optB86b-vdW predicts that NbMoSeTe3 (space group P3m1) (+1.5% biaxial strain in the (0001) plane) has a density of states N(E) averaged over approximately EF ± 0.2 eV of 0.616 states/eV per atom.
DFT (PBEsol) gives TaPt3 (space group Pm-3m) a density of states N(E) averaged over approximately EF ± 0.2 eV of 1.257 states/eV per atom, an average band velocity magnitude at EF of 2.572 10⁵ m/s, a GH of 81.49 GPa, a Young's modulus E in the Hill approximation of 223.5 GPa, an elastic constant C11 of 402.2 GPa and an elastic constant C12 of 233.9 GPa.
SG4 predicts that ZrNbCSi (space group P-3m1) (on the lattice of ZrNbCGe) has a density of states N(E) averaged over approximately EF ± 0.2 eV of 0.376 states/eV per atom.
DFT (r2SCAN) predicts that HfZr3C (space group Pm-3m) has a density of states N(E) averaged over approximately EF ± 0.2 eV of 1.127 states/eV per atom, a Drude ħω_p (rms average over x, y and z) of 3.805 eV and a mean ρ0 × λ over crystal directions of 11.67 10⁻¹⁶ Ω m².
HSE03 gives PdNiAuIn (space group Pmmm) (-3% biaxial strain in the (001) plane, other dimensions held) a density of states N(E) averaged over approximately EF ± 0.2 eV of 0.186 states/eV per atom, an E(ε) − E(0) of 32.33 meV/atom and a mean in-plane stress σ∥ (positive = tensile) of -12.15 GPa.
hybrid DFT (HSE06) gives MoNi2Ga (space group P4/mmm) (on the lattice of MoNi2Al) a density of states N(E) averaged over approximately EF ± 0.2 eV of 0.532 states/eV per atom.
hybrid DFT (HSE06) gives Fe5Al4Si (space group P4/mmm) (+3% biaxial strain in the (110) plane, other dimensions held) (remark: doubtful: the cell isn't fully relaxed) a density of states N(E) averaged over approximately EF ± 0.2 eV of 0.241 states/eV per atom, a DOS spin polarization near EF of -27.54 %, a maximum atom-resolved spin moment of 2.814 μ_B, an E(ε) − E(0) of 57.16 meV/atom and a mean in-plane stress σ∥ (positive = tensile) of 5.353 GPa.
vdW-DF3-opt2 predicts that Sn3SiGe4 (space group Cm) (-1.5% uniaxial strain along [001]) has a density of states N(E) averaged over approximately EF ± 0.2 eV of 0.104 states/eV per atom.
DFT (r2SCAN) gives CaScPt2Ga2 (space group P-3m1) a density of states N(E) averaged over approximately EF ± 0.2 eV of 0.531 states/eV per atom, a Drude ħω_p (rms average over x, y and z) of 5.196 eV, a basal-plane Drude plasma energy ħω_p of 5.753 eV, a c-axis Drude plasma frequency of 3.849 eV, a mean ρ0 × λ over crystal directions of 11.56 10⁻¹⁶ Ω m² and a (ρλ)_ab of 9.591 10⁻¹⁶ Ω m².
WC predicts that tetragonal SrRuO3 (space group I4/mcm) has a density of states N(E) averaged over approximately EF ± 0.2 eV of 0.527 states/eV per atom, a DOS spin polarization near EF of -14.87 % and a maximum atom-resolved spin moment of 1.032 μ_B. Experiment gives SrRuO3 (perovskite, Pnma) an ordered moment of 1.4 μB (for Ru, neutron diffraction).
DFT (r2SCAN) gives Hf2ZrTiSi2 (space group Fmm2) a density of states N(E) averaged over approximately EF ± 0.2 eV of 0.420 states/eV per atom, a Drude ħω_p (rms average over x, y and z) of 3.247 eV and a mean ρ0 × λ over crystal directions of 21.04 10⁻¹⁶ Ω m².
hybrid DFT (HSE06) predicts that CaNi4SiP2 (space group P4/mmm) has a density of states N(E) averaged over approximately EF ± 0.2 eV of 0.383 states/eV per atom.
rev-vdW-DF2 predicts that Li (space group Im-3m) (-2.4% uniaxial strain along [001]) has a density of states N(E) averaged over approximately EF ± 0.2 eV of 0.485 states/eV per atom, an average band velocity magnitude at EF of 8.281 10⁵ m/s, an E(ε) − E(0) of -0.196 meV/atom and a uniaxial stress σ (positive in tension) of 0.100 GPa.
DFT (r2SCAN) gives VPbO2 (space group R-3m) a density of states N(E) averaged over approximately EF ± 0.2 eV of 0.500 states/eV per atom, an average band velocity magnitude at EF of 3.112 10⁵ m/s, a DOS spin polarization near EF of 85.27 % and a maximum atom-resolved spin moment of 1.579 μ_B.
HISS predicts that LaGa6Si (space group P4/mmm) (on the lattice of LaGa6Al) (remark: doubtful) has a density of states N(E) averaged over approximately EF ± 0.2 eV of 0.291 states/eV per atom.
HSEsol predicts that RuRh (space group P4/nmm) has a density of states N(E) averaged over approximately EF ± 0.2 eV of 0.817 states/eV per atom and an average band velocity magnitude at EF of 7.047 10⁵ m/s.